Calculated properties

PBE run on LaRu3C in Pm-3m finished: mass per unit volume = 10.00 g cm⁻³, signed distance to the hull of all other phases (positive above) = 112 meV/atom, cohesive energy Ec = 6.49 eV atom⁻¹, Fermi-level density of states = 0.55 per eV per atom
PBE run on lithium calcium phosphide LiCa2P in #194 finished: mass per unit volume = 1.87 g cm⁻³, cohesive energy Ec = 2.94 eV atom⁻¹, Fermi-level density of states = 0.16 per eV per atom
r2SCAN+rVV10 run on sodium manganese fluoride NaMnF4 in #14 finished: mass per unit volume = 3.39 g cm⁻³, signed distance to the hull of all other phases (positive above) = -25 meV/atom, cohesive energy Ec = 4.34 eV atom⁻¹
r2SCAN run on rhenium cobalt silicide Re2Co3Si in #194 finished: mass per unit volume = 14.03 g cm⁻³, signed distance to the hull of all other phases (positive above) = -12 meV/atom, cohesive energy Ec = 5.83 eV atom⁻¹, Fermi-level density of states = 0.54 per eV per atom
r2SCAN run on copper sulfide Cu7S8 in #166 finished: mass per unit volume = 4.59 g cm⁻³, signed distance to the hull of all other phases (positive above) = 14 meV/atom, cohesive energy Ec = 3.64 eV atom⁻¹, Fermi-level density of states = 0.32 per eV per atom
r2SCAN run on radium scandium tantalum oxide Ra2ScTaO6 in #225 finished: mass per unit volume = 8.88 g cm⁻³, cohesive energy Ec = 6.60 eV atom⁻¹
r2SCAN+rVV10 run on NaZn4Sb3 in P-6m2 finished: mass per unit volume = 5.48 g cm⁻³, cohesive energy Ec = 2.18 eV atom⁻¹, Fermi-level density of states = 0.038 per eV per atom
r2SCAN+U run on NiAlO2 in R-3m finished: mass per unit volume = 4.98 g cm⁻³, signed distance to the hull of all other phases (positive above) = 258 meV/atom, Fermi-level density of states = 0.21 per eV per atom
r2SCAN+U run on Sr3MnO4 in Fmmm finished: mass per unit volume = 4.70 g cm⁻³
r2SCAN run on sodium thallium sulfide NaTlS2 in #33 finished: mass per unit volume = 4.27 g cm⁻³, signed distance to the hull of all other phases (positive above) = -6 meV/atom, cohesive energy Ec = 2.96 eV atom⁻¹
PBE run on barium palladium telluride BaPdTe in #186 finished: mass per unit volume = 6.40 g cm⁻³, signed distance to the hull of all other phases (positive above) = 121 meV/atom, cohesive energy Ec = 3.76 eV atom⁻¹
r2SCAN+rVV10 run on MnTi2O4F3 in #47 finished: mass per unit volume = 3.78 g cm⁻³, signed distance to the hull of all other phases (positive above) = 93 meV/atom, cohesive energy Ec = 5.85 eV atom⁻¹, Fermi-level density of states = 0.23 per eV per atom
r2SCAN run on iron cobalt phosphide FeCo2P in #82 finished: mass per unit volume = 7.75 g cm⁻³, signed distance to the hull of all other phases (positive above) = 89 meV/atom, cohesive energy Ec = 4.67 eV atom⁻¹, Fermi-level density of states = 0.45 per eV per atom
r2SCAN run on NiMnTiO4 in Imma finished: mass per unit volume = 4.93 g cm⁻³, signed distance to the hull of all other phases (positive above) = 15 meV/atom, cohesive energy Ec = 5.76 eV atom⁻¹
r2SCAN run on Co6BP2 in #189 finished: mass per unit volume = 7.93 g cm⁻³, cohesive energy Ec = 4.86 eV atom⁻¹, Fermi-level density of states = 0.723 per eV per atom
r2SCAN run on intermetallic La2Sm3CuBi3 in #193 finished: mass per unit volume = 8.92 g cm⁻³, signed distance to the hull of all other phases (positive above) = 57 meV/atom, Fermi-level density of states = 0.84 per eV per atom